crystal & space group & case & functional & remark & result \\
\hline
Ba2 Ca1 Sr1 & No. 8 & point defect Hf_Ca, 1-in-9 replacement & hybrid DFT (HSE06) & doubtful: a missing or small moment may come from starting with too little spin, or none & density of states within about 0.4 eV of the Fermi energy 1.245 states/eV per atom \\
CrZn4Ir4 & Cm & - & DFT-LDA & - & density of states within about 0.4 eV of the Fermi energy 0.749 states/eV per atom; spin polarisation of the electronic states near the Fermi level 37.02 %; largest local spin magnetic moment μ_spin 1.740 μ_B \\
Ag1 Al6 & No. 166 & point defect Cd_Ag, 1-in-4 replacement & DFT (PBEsol) & - & density of states within about 0.4 eV of the Fermi energy 0.352 states/eV per atom \\
As1 Co1 Cu1 & No. 129 & point defect Co_Cu⁰, cell size N_atoms = 24 & DFT-LDA & - & density of states within about 0.4 eV of the Fermi energy 0.668 states/eV per atom; net spin magnetization integrated over the cell 0.001 μ_B; largest local spin magnetic moment μ_spin 0.000 μ_B \\
Al1 As1 In2 N2 & No. 156 & point defect Si_As, 1-in-4 replacement & r²SCAN+SOC & - & density of states within about 0.4 eV of the Fermi energy 0.110 states/eV per atom \\
RhPdO2 & R-3m & neutral Rh vacancy, 28-atom cell & BEEF-vdW & - & density of states within about 0.4 eV of the Fermi energy 0.540 states/eV per atom \\
Ge2 La2 Sc1 & No. 127 & point defect Ge_i⁰, cell size N_atoms = 30 & r²SCAN+SOC & - & density of states within about 0.4 eV of the Fermi energy 0.666 states/eV per atom \\
CaPdRhGe2 & I-4m2 & neutral Ge vacancy, 25-atom cell & DFT (PBEsol) & - & density of states within about 0.4 eV of the Fermi energy 0.516 states/eV per atom \\
In1 Pd2 S3 & No. 164 & point defect Sn_In, 1-in-6 replacement & r²SCAN+rVV10 & - & density of states within about 0.4 eV of the Fermi energy 0.419 states/eV per atom \\
In15 V1 & No. 42 & middle pair & N12 & - & density of states within about 0.4 eV of the Fermi energy 0.575 states/eV per atom; spin polarisation of the electronic states near the Fermi level 11.04 %; net spin magnetization integrated over the cell 4.818 μ_B; largest local spin magnetic moment μ_spin 2.082 μ_B \\
TaTi2Mo5 & P42/mmc & - & hybrid DFT (HSE06) & - & density of states within about 0.4 eV of the Fermi energy 0.888 states/eV per atom \\
Ge1 Ru2 Ti1 & No. 225 & - & SOGGA & - & density of states within about 0.4 eV of the Fermi energy 0.160 states/eV per atom \\
SrNiSi & P4/nmm & neutral Sr vacancy, 24-atom cell & HSE12s & - & density of states within about 0.4 eV of the Fermi energy 0.575 states/eV per atom \\
Ba1 Ga4 Zn3 & No. 123 & - & r²SCAN+SOC & doubtful & density of states within about 0.4 eV of the Fermi energy 0.352 states/eV per atom \\
Ni7 Pd1 Pt3 & No. 1 & point defect Vac_Pt⁰ (site 2 of 3), cell size N_atoms = 33 & DFT-LDA & - & density of states within about 0.4 eV of the Fermi energy 1.606 states/eV per atom; spin polarisation of the electronic states near the Fermi level -48.75 %; net spin magnetization integrated over the cell 16.79 μ_B; largest local spin magnetic moment μ_spin 0.720 μ_B \\
Cu7 Sc3 Zn2 & No. 12 & - & DFT (PBEsol) & - & density of states within about 0.4 eV of the Fermi energy 0.669 states/eV per atom \\
Ca1 Hf1 Mg14 & No. 187 & point defect Li_Mg (next to 2 Ca and 10 Mg), 1-in-28 replacement & optPBE-vdW & - & density of states within about 0.4 eV of the Fermi energy 0.561 states/eV per atom \\
pyrochlore La2Ir2O7 & - & point defect S_O (next to 4 La), 1-in-28 replacement & SCAN+rVV10 & - & density of states within about 0.4 eV of the Fermi energy 0.407 states/eV per atom \\
Ti5Hf2C2N5 & P-1 & neutral N vacancy (next to 6 Ti), 28-atom cell & DFT (PBEsol) & - & density of states within about 0.4 eV of the Fermi energy 0.348 states/eV per atom \\
Fe4 Nb5 Si4 & No. 87 & - & r²SCAN+rVV10 & - & density of states within about 0.4 eV of the Fermi energy 0.628 states/eV per atom \\
Pd6Au5Al & Immm & - & DFT (PBEsol) & doubtful: it relaxed to a cell whose proportions differ from the given one's by over 8% & density of states within about 0.4 eV of the Fermi energy 0.500 states/eV per atom \\
Pd3S & Cmcm & P substituting for S, 12.5% P & optPBE-vdW & - & density of states within about 0.4 eV of the Fermi energy 0.575 states/eV per atom \\
O4 Ti3 Zr5 & No. 8 & - & TM & - & density of states within about 0.4 eV of the Fermi energy 0.428 states/eV per atom \\
Hf2 Mo1 N6 Zr3 & No. 157 & point defect Mo_Hf⁰, cell size N_atoms = 36 & LAK & - & density of states within about 0.4 eV of the Fermi energy 0.358 states/eV per atom \\